DFT results

TASK run on near-interface oxygen vacancy in the Al2O3/Ga-terminated GaAs(001) stack, 1.3 Å into the amorphous Al2O3 from interface 2, the lower cation-terminated (001) face of GaAs against Al2O3, at a site bonded to 2 Al + 1 Ga (remark: one site in one model; not converged with the cell's size; a lower structure may be missing; the same calculation in HSE06 missed its lab check) finished: effective Hubbard correlation energy U of the defect at charge +1 = 0.33 eV
PBE0-D3(BJ)/SMD//B3LYP-D4 run on F⁻(aq) cleavage of Si-O in Si(CH2NH2)(OH)2-OSiH3, a model cluster for a low-k film or a monolayer of silane, 3 further explicit waters, etchant at 1 mol/L, an alternative to the lowest path found, associative path (remark: this method missed its lab check) finished: overall free-energy barrier ΔG‡ (25 °C, largest climb from the reactants or any earlier minimum) = 58.7 kJ mol⁻¹
DFT (r2SCAN) run on W substituting for Ru at the Σ7 (321)[-111] symmetric tilt grain boundary in CsCl-type RuAl, one solute atom per 1.00 nm² (remark: not checked against measurements; the host has moments that may be an artifact) finished: solute-induced change in the work of separation per solute atom in the Rice-Wang model, lowest-energy site on either fracture surface (negative = embrittling) = -0.31 eV, change in the Griffith work of interfacial separation due to the solute (most stable site on either fracture surface) = -0.05 J/m², FS segregation energy of the solute from a substitutional site in bulk RuAl, minimum-energy site on either fracture surface (negative = bound) = -0.87 eV
ωB97M-V/SMD//B3LYP-D4 with no outer waters run on aqueous conversion of [RuO2(C2O4)(H2O)] (trigonal bipyramidal, triplet, ligand bound by 2 carboxyl O) to [RuO(C2O4)(OH)2] (square pyramidal, singlet, ligand bound by 2 carboxyl O), balanced by liquid water; ligand, in any protonation state: oxalate (remark: not checked against measurements) finished: standard Gibbs free energy change at 25 °C = -8.9 kJ mol⁻¹
BEEF-vdW on rev-vdW-DF2 geometries run on bare GaN(10-10), ordered monolayer of the carboxylic acid C8H8O2 (R-COOH → RCOO* + H*, R = benzyl, H* on a surface anion), 3.04 molecules per nm², 1 per cell (remark: not checked against measurements) finished: per-molecule reaction energy ΔEr (from the uncoated surface and gaseous reactant, ΔEr < 0 favorable) = -3.55 eV
DFT (r2SCAN) run on a-In–Ga–Zn–O with cation ratio In:Ga:Zn = 2:3:1, O atom (neighbours Ga at 1.79 Å (which has 4 O), In at 2.11 Å (5 O), In at 2.14 Å (6 O); 3.22 Å from the defect) at an O vacancy with one H 2.5 Å away (charge -1; as H on metal; the missing O was bonded to 2 Ga and 1 Zn; the metals nearest to the vacant site are Ga at 1.4 Å, Zn at 1.6 Å, Ga at 2.9 Å, Ga at 3.4 Å and Zn at 3.4 Å) (remark: not checked against measurements; a learned potential made the glass; metals trap two of the electrons, and in HSE06 such forms are almost never as stable as charge +1; without the cell's charged background, about 0.2 eV higher per unit of positive charge; with the core hole its sign may differ) finished: O 1s binding energy shift in the initial-state approximation, relative to the O mean in the pristine film = -0.12 eV, initial-state O 1s core-level shift (CLS) from the same atom's binding energy in the pristine structure = -0.88 eV
hybrid DFT (HSE06) run on Si dangling bond with three O neighbors and an added Br atom near the polar 4H-SiC/SiO2 interface, 4.6 Å into the amorphous SiO2 from interface 1, the Si face, (0001), of 4H-SiC against SiO2 (remark: one site in one model; shallow levels aren't counted; a lower structure may be missing) finished: equilibrium defect charge for any Fermi-level position in the band gap of 4H-SiC = 0.00 e
HSE06-D3(BJ)//r²SCAN+rVV10 run on otherwise clean InP(111)A-2×2, reaction Cl* + H* → HCl(g) (recombinative desorption) at two bonded surface atoms (In-Cl and P-H), 1.80 nm² cell (remark: r2SCAN+rVV10 missed its lab check on barriers) finished: forward reaction barrier, Ea,fwd = 1.26 eV, reverse activation energy from the adsorbed products = 0.18 eV, energetic span δE, max(Ej − Ei) with state j after state i, desorption included = 1.48 eV